First-principles data

According to HSE06, interstitial Pd in FeSi-type RuSi (P213) (remark: this charge state isn't settled) has a distance from the Pd atom to its nearest neighbour, Si (charge +2) of 2.14 Å, a distance from the Pd atom to its nearest neighbour, Si (charge +1) of 2.13 Å and a distance from the Pd atom to its nearest neighbour, Si (charge -2) of 2.13 Å.